{"compound": "Na3Al(BO3)2", "space_group": "P-1", "method": "r²SCAN", "magnetic moment per atom [Bohr magnetons per atom]": 0.00}
{"compound": "monoclinic Na2PdO3", "space_group": "C2/m, monoclinic", "method": "r2SCAN+rVV10", "magnetic moment per atom [Bohr magnetons per atom]": 0.00}
{"compound": "trigonal Sr4Ni3C18", "space_group": "P-3m1, trigonal", "method": "r2SCAN+rVV10", "remark": "the magnetic order is undecided", "magnetic moment per atom [Bohr magnetons per atom]": 0.04}
{"compound": "CoSe", "space_group": "F-43m", "method": "r²SCAN", "magnetic moment per atom [Bohr magnetons per atom]": 0.00}
{"compound": "monoclinic BaH(NH2)", "space_group": "P2_1/m, monoclinic", "method": "r²SCAN", "magnetic moment per atom [Bohr magnetons per atom]": 0.00}
{"compound": "orthorhombic LaNiAl2", "space_group": "Cmmm, orthorhombic", "method": "r²SCAN", "magnetic moment per atom [Bohr magnetons per atom]": 0.00}
{"compound": "tetragonal HgZnTe2", "space_group": "P-4m2, tetragonal", "method": "r²SCAN", "magnetic moment per atom [Bohr magnetons per atom]": 0.00}
{"compound": "triclinic Na3BiO3", "space_group": "P-1, triclinic", "method": "PBE", "magnetic moment per atom [Bohr magnetons per atom]": 0.00}
{"compound": "triclinic RbV3O6", "space_group": "P-1, triclinic", "method": "r2SCAN+U", "remark": "the magnetic order is undecided", "magnetic moment per atom [Bohr magnetons per atom]": 0.40}
{"compound": "orthorhombic Rb4CuO2I2", "space_group": "Ibam, orthorhombic", "method": "r2SCAN+rVV10", "magnetic moment per atom [Bohr magnetons per atom]": 0.00}
{"compound": "rhombohedral Cd2P2Se6", "space_group": "R-3, rhombohedral", "method": "r2SCAN+D4", "magnetic moment per atom [Bohr magnetons per atom]": 0.00}
{"compound": "cubic Na7LiO4", "space_group": "P-43m, cubic", "method": "r²SCAN", "magnetic moment per atom [Bohr magnetons per atom]": 0.00}